compound  space group  method  remark  formation energy from the elements [eV/atom]
AlSiGeTaO8  #119  SevenNet-0 (machine-learned potential)  -  -2.44
GeBi2Sb2Te7  #164  LDA  doubtful: it includes the strain energy of another functional's geometry  -0.14
yttrium niobate  #65  PBE  doubtful: it includes the strain energy of another functional's geometry  -3.03
ordered In0.75Ga0.25Se  #156  LDA  doubtful: it includes the strain energy of another functional's geometry  -0.47